Ti2CN4 (P-3m1) by r²SCAN => hole mass (harmonic mean over directions) 1.547 m_e
tetragonal CaPbTe2 (No. 123) by LDA => hole mass (harmonic mean over directions) 0.106 m_e, shear modulus (Hill average) 26.30 GPa, Young's modulus (Hill average) 66.90 GPa, elastic constant C11 84.16 GPa, elastic constant C12 51.21 GPa
trigonal PbSi5C6 (No. 157) by r²SCAN => hole mass (harmonic mean over directions) 0.620 m_e
trigonal BaTiP2O8 (No. 164) by PBEsol (remark: doubtful) => hole mass (harmonic mean over directions) 2.894 m_e
tetragonal ordered YAl0.5Ga0.5O2S (No. 107) by WC => hole mass (harmonic mean over directions) 0.736 m_e, energy of mixing from YAlO2S and YGaO2S in the P4mm structure 3.598 meV/atom
HgGa2Se2 (R-3m) by r²SCAN => hole mass (harmonic mean over directions) 0.389 m_e
Ir4BiSb3P4 (P1) by r²SCAN (remark: doubtful) => hole mass (harmonic mean over directions) 0.246 m_e
LiInS2 (P3m1) by r²SCAN => hole mass (harmonic mean over directions) 0.681 m_e
rhombohedral BiInS3 (No. 148) by r²SCAN => hole mass (harmonic mean over directions) 1.132 m_e, highest zone-centre vibration of the computed cell 316.4 cm⁻¹
Pb2CdSnS4 (R3m) by OFR2 => hole mass (harmonic mean over directions) 0.303 m_e
tetragonal LiCaN (No. 131) by PBEsol => hole mass (harmonic mean over directions) 0.590 m_e, shear modulus (Hill average) 40.05 GPa, Young's modulus (Hill average) 100.8 GPa, elastic constant C11 151.9 GPa, elastic constant C12 30.04 GPa
Al2CO (P-4m2) by PBEsol => hole mass (harmonic mean over directions) 0.691 m_e, shear modulus (Hill average) 92.03 GPa, Young's modulus (Hill average) 230.7 GPa, elastic constant C11 325.6 GPa, elastic constant C12 78.81 GPa
InGaSb2O8 (P-1) by HSE06 => hole mass (harmonic mean over directions) 1.427 m_e, shear modulus (Hill average) 100.6 GPa, Young's modulus (Hill average) 258.2 GPa, highest zone-centre vibration of the computed cell 805.1 cm⁻¹, energy of mixing from GaSbO4 and InSbO4 in the P21/c structure 14.73 meV/atom, Poisson's ratio (Hill average) 0.283
tetragonal CuScSe2 (No. 122) by LDA => hole mass (harmonic mean over directions) 1.288 m_e
tetragonal Li2AgAsS4 (No. 121) by MS2 => hole mass (harmonic mean over directions) 1.338 m_e
monoclinic ordered Cs0.2K0.2Na0.6H (No. 8) by r²SCAN => hole mass (harmonic mean over directions) 1.394 m_e, highest zone-centre vibration of the computed cell 864.9 cm⁻¹
rhombohedral RbIrS2 (No. 166) by LDA => hole mass (harmonic mean over directions) 0.807 m_e
orthorhombic ordered MgS0.2Se0.8 (No. 71) by OFR2 => hole mass (harmonic mean over directions) 0.604 m_e
PbSc2S4 (R-3m) by HLE17 => hole mass (harmonic mean over directions) 1.135 m_e
tetragonal PbGe2Si5 (No. 121) by MN15-L => hole mass (harmonic mean over directions) 0.195 m_e
KNa2ZnH5 (Immm) by TASK => hole mass (harmonic mean over directions) 0.613 m_e
MgSb2 (I4122) by PBEsol => hole mass (harmonic mean over directions) 0.172 m_e, shear modulus (Hill average) 11.99 GPa, Young's modulus (Hill average) 32.01 GPa, elastic constant C11 36.39 GPa, elastic constant C12 30.73 GPa, elastic constant C13 24.78 GPa
orthorhombic LuTaN2O (No. 42) by TASK (remark: doubtful) => hole mass (harmonic mean over directions) 1.867 m_e
triclinic ordered Ge0.5SiSn0.5PbC2 (No. 1) by r²SCAN => hole mass (harmonic mean over directions) 0.148 m_e, highest zone-centre vibration of the computed cell 733.3 cm⁻¹, energy of mixing from GeSi4C4Sn and GePb4C4Sn in the I-4 structure 33.74 meV/atom